Simulation summary

- monoclinic HfO2 [P21/c], vacancy of O, charge -2, spin 1, on the O site with 4 Hf at a mean 2.20 Å, about C1 symmetry, nucleus: Hf with 6 O at 2.10 to 2.26 Å, with the most spin: r²SCAN on HSE06 geometries (remark: hardly checked against measurements for such a metal; the ground state is unsure; the orbital term is left out, and may be large; the isotropic part lacks core polarization) isotropic ¹⁷⁷Hf hyperfine coupling a 22.5 MHz, axial ¹⁷⁷Hf hyperfine coupling b (A∥ = a + 2b) -2.73 MHz
- HZO [Pc, #7], v$_{\mathrm{Zr}}$ center, polar orthorhombic phase, Hf and Zr in alternate (001) planes, charge -1, spin 1/2, about C1 symmetry, nucleus: Hf with 7 O at 2.02 to 2.24 Å, 4.57 Å from the atom with the most spin: DD-PBE0 on HSE06 geometries (remark: the state is in doubt; the isotropic part lacks core polarization) isotropic ¹⁷⁷Hf hyperfine coupling a 1.18 MHz, axial ¹⁷⁷Hf hyperfine coupling b (A∥ = a + 2b) 0.53 MHz
- hafnium silicate [I4$_{1}$/amd, #141], v$_{\mathrm{Si}}$ center, charge -1, spin 1/2, about C1 symmetry, nucleus: Hf with 8 O at 1.95 to 2.36 Å, 4.26 Å from the atom with the most spin: r²SCAN on HSE06 geometries (remark: the isotropic part lacks core polarization) isotropic ¹⁷⁷Hf hyperfine coupling a 8.12 MHz, axial ¹⁷⁷Hf hyperfine coupling b (A∥ = a + 2b) 0.72 MHz